First-principles data

At the r2SCAN level, ordered In₀.₂Ga₀.₈As (I4̄m2) shows a volume of 23.8 Å³ per atom.
At the N12 level, CaIrB (P6̄m2) shows a lowest optical phonon at the zone centre (negative if imaginary) of 138.2 cm⁻¹.